Simulation summary

formula; symmetry; system; method; remark; result
bare Ru(0001) surface; -; "reaction Ru(EtCp)(dmpd) → C14H19Ru* + H* (by C-H scission; Ru(EtCp)(dmpd) = (2,4-dimethylpentadienyl)(ethylcyclopentadienyl)ruthenium) at a full inhibitor layer of acetic acid (bound by AcOH → C2H3O2* + ½ H2; 7.6 per nm²), less one molecule per cell,, 1.57 nm² surface unit cell, gas-phase pressure of 10 Pa"; transition-state theory on rev-vdW-DF2//r2SCAN+rVV10; "not checked against measurements; with estimated vibrations"; "kB T² d ln k/dT for the reaction from the adsorbed state at 250 °C 1.61 eV; common logarithm of the forward reaction rate coefficient (per second, from the adsorbed state) at 250 °C -1.5; decadic logarithm of the reaction probability per incident molecule at 250 °C -17.1"
monoclinic IGZO; P2/m; substitutional Si on the Ga site next to substitutional Si on the Ga site, Ga and Zn ordered in rows, charge +2, Ci but nearly C2h symmetry, local vibrational mode: the 4th highest of 8; r2SCAN; its lab check passed, but had no case like this; vibrational isotope shift Δν in the harmonic approximation with both Si atoms of the complex changed from ²⁸Si to ³⁰Si -9.2 cm^-1
a-In–Ga–Zn–O with cation ratio In:Ga:Zn = 2:2:1; -; "O atom (bonded to 3 In; 2.36 Å from the defect) at interstitial H (charge -1; as a hydroxyl; nearest metals In at 2.6 Å, In at 2.6 Å, In at 2.8 Å, Zn at 3.1 Å and In at 3.2 Å)"; HSE06 on r2SCAN geometries; "such values missed their lab check; a learned potential made the glass; metals trap two of the electrons, and in HSE06 such forms are almost never as stable as charge +1; includes a lasting rearrangement of the glass"; oxygen-17 quadrupolar coupling C_Q 4.90 MHz
the reaction CH3NC(CH2)NCH3* → CH3NC(CH2)NCH2* + H* on Si-terminated MnP-type RhSi(011) (axes b < a < c); -; -; RPBE//rev-vdW-DF2; not checked against measurements; energy change of the surface reaction, each species adsorbed on its own 0.70 eV